Calculations on the reaction Si-C + HF → Si-F + H-C of one molecule with one Si-C bond in a-SiC:H with 42 at.% H (modeled as Si40C44H60) (at one 1.89 Å bond picked as typical, with the attacked Si bonded to 4 C, and the leaving C to 2 H and 2 Si at angles of 105°, 107° and 115° to the bond, before the molecule comes) with r2SCAN+rVV10 (remark: the glass is a bond-switching model) yield a q_Bader(attacked Si) of 2.75 e and a Bader charge of the leaving carbon of -1.40 e.
With r2SCAN ΔSCF on HSE06 geometries, we obtain for an O atom (bonded to 1 Si at 1.61 Å and 2 Hf at 2.20 to 2.34 Å; 4.7 Å from the defect's centre; 0.2 Å into the monoclinic HfO2 from the interface) at an O vacancy with 2 La in place of 2 Hf beside it (charge -2; 1.0 Å into the monoclinic HfO2 from the interface) in a stack of monoclinic-phase (001) HfO2 on top of a-SiO2 (remark: atoms' shifts narrowly missed their lab check; one small model of the interface; includes a wider rearrangement of the stack) an O 1s core-level shift relative to the mean binding energy inside the defect-free monoclinic HfO2 of 0.11 eV.
With r2SCAN-D4//ωB97X-D3(BJ), we obtain for the gas-phase dissociative electron attachment e⁻ + TiF4(NHMe2) → TiF3(NHMe2)⁻ + F (remark: not checked against measurements; a ground state's spin is unsure) a thermochemical threshold at 0 K of 5.78 eV.
With r2SCAN+rVV10, we obtain for AlMe2Cl adsorbed on Pt(111), with a quarter layer of O in fcc hollows (2×2) (coverage 0.94 × 10¹⁴ cm⁻², molecular state) (remark: at best metastable, as a reacted form is lower in r2SCAN+rVV10) a length of the shortest adsorbate-to-surface Cl-Pt bond of 2.43 Å, a length of the shortest adsorbate-to-surface Al-O bond of 1.85 Å, a largest Δr(Al–Cl) upon adsorption of 0.227 Å and a largest Δr(Al–C) upon adsorption of 0.011 Å.
Calculations on the ligand transfer F* + BBr3 → Br* + BFBr2, which hands Br to a top Hf atom (originally bonded to 5 F and 3 O) on fluorinated (-111)-oriented slab of monoclinic HfO2 with 18.3 × 10¹⁴ fluorine atoms per cm² (surface area of 1.31 nm² per cell) with HSE06-D3(BJ)//r2SCAN+rVV10 (remark: r2SCAN+rVV10 missed its lab check on barriers; a lower path may exist; a surface atom is also pulled from its site; the starting site has a lower form; the surface is metastable, as it has a lower form) yield a barrier height measured from the adsorbed state of 0.76 eV, an energy of the transition state relative to the isolated reactants of 0.18 eV and a reverse reaction barrier with the products still adsorbed of 0.67 eV.
With PBE0-D3(BJ)/SMD//B3LYP-D4, we obtain for aq. HO2⁻ oxidation of SiF3-SnH3 (Si-Sn bond, cluster model for SiGeSn) (multistep oxidation in 1 M etchant with 3 extra explicit solvent waters) (remark: this method missed its lab check) a Gibbs energy of the fourth intermediate relative to the separated reactants (with the bond broken and a new group on the center, 25 °C) of -44.5 kJ/mol, a ΔG (separated reactants → TS5, H transfer, T = 25 °C) of -34.2 kJ/mol, a Gibbs energy of the fifth intermediate relative to the separated reactants (with the bond broken and a new group on the center, 25 °C) of -46.1 kJ/mol, a Gibbs energy of the sixth transition state relative to the separated reactants (Si-Sn forms, 25 °C) of -18.1 kJ/mol, a Gibbs free energy change ΔG from the free reactants to the 6th intermediate (adduct) at 25 °C of -34.3 kJ/mol and a Gibbs energy of the seventh transition state relative to the separated reactants (Si-O breaks, 25 °C) of -33.1 kJ/mol.
Calculations on vacant O site near the boundary between non-crystalline SiO2 and non-crystalline InGaZnO4 (model 2) (0.5 Å into the amorphous InGaZnO4 from interface 2, total charge 0, reaction: among the atoms of the O vacancy + H2, a step that breaks In-Si, Zn-O and H-H and forms In-O, In-O, In-O, In-H, Zn-O, Zn-O and Si-H) with HISS (remark: one path at one site in one model; not checked against measurements) yield an IS energy referenced to the separated reactants, neutral site and gas-phase H2 of 0.40 eV and a final-state energy relative to the isolated neutral site and gas-phase H2 of -0.57 eV.
With r2SCAN+rVV10, we obtain for monoclinic (P21/c) HfO2 with Ce on 12.5% of the cation sites, with the dopants filling adjacent cation planes in turn, normal to the polar phase's a axis (stress-free, Hf28Ce4O64 cell) a unit-cell angle β of 98.7 deg and a cell volume normalized per cation site of 35.19 Å³.
Calculations on S-substituted RuAl(100) (Al-terminated, one Al → S, site depth 5.8 Å) with rev-vdW-DF2 yield a height of the sulfur atom over the uppermost atoms of the pristine surface of -5.79 Å, a deviation of the sulfur atom from the regular lattice position of 0.00 Å, a shortest S–Ru distance of 2.48 Å, a shortest S–Al distance of 2.99 Å, a Bader charge on S of -0.49 e and a maximum host-atom displacement of 0.11 Å.
Calculations on a homonuclear pair of neutral tungsten atoms in isolation (zero of energy at infinitely separated atoms, lowest electronic state obtained) with scalar-relativistic PBE0 (remark: not checked against measurements) yield an interaction energy at a separation of 0.45 Å of 7235.5 eV, an interaction energy at a separation of 0.5 Å of 5082.0 eV, an interaction energy at a separation of 0.6 Å of 2569.0 eV, an interaction energy at a separation of 0.7 Å of 1380.8 eV, an interaction energy at a separation of 0.8 Å of 777.0 eV and an interaction energy at a separation of 0.9 Å of 448.2 eV.
With rev-vdW-DF2 on r2SCAN+rVV10 geometries, we obtain for one CH4 molecule + free-standing holey graphene (six-atom ring vacancy, 6 rim atoms each decorated with a single H) (remark: r2SCAN+rVV10 missed its lab check on the few such cases measured; partly strain, at r2SCAN+rVV10's lattice constant) an energy of the penetration transition state with respect to the free gas of 2.70 eV and an energy difference between the permeation transition state and the physisorbed state of 2.85 eV.
Calculations on an aluminum dopant on a gallium site paired with a gallium vacancy defect in β-gallium oxide (charge -1, spin 1, on the Ga site with 4 O at a mean 1.84 Å and the Ga site with 4 O at a mean 1.84 Å, about C2h symmetry, nucleus: O with 4 Ga at 1.88 to 2.10 Å, 2.73 Å from the atom with the most spin, mean of 4 alike) with HSE06 yield an isotropic ¹⁷O HFCC of -2.30 MHz, a ¹⁷O anisotropic HFCC A_aniso (A∥ = A_iso + 2A_aniso) of -2.42 MHz, a CQ(¹⁷O) of -2.28 MHz, an EFG asymmetry parameter η of 0.41, a Voronoi atomic spin population ρ of 0.025 electrons and an integrated s spin density inside the atomic PAW sphere of 0.001 electrons.